rhombohedral KYO2 (R-3m, #166)
functional: PET-MAD-S 1.6 (machine-learned potential)
mean phonon thermal conductivity κph at a temperature of 300 K: 7.494 W/m·K
κph(300 K) perpendicular to the c axis: 9.454 W/m·K
c-axis component of the lattice thermal conductivity tensor at 300 K: 3.572 W/m·K
mean κ_lat of the monoisotopic crystal at T = 300 K: 7.534 W/m·K